| Compound | System | Theory | Remark | Thermochemical onset at 0 K [eV] |
|---|---|---|---|---|
| gas-phase dissociative ionization e⁻ + GaMe(NHtBu) → GaMe + NHtBu⁺ (rearranged) + 2 e⁻ | - | CCSD(T)//ωB97X-D3(BJ) | not checked against measurements | 6.95 |
| gas-phase ion-pair formation e⁻ + PdCl2(tmeda) → PdCl(tmeda)⁺ + Cl⁻ + e⁻ | tmeda: tetramethylethylenediamine | B2GP-PLYP-D3(BJ)//ωB97X-D3(BJ) | not checked against measurements | 6.13 |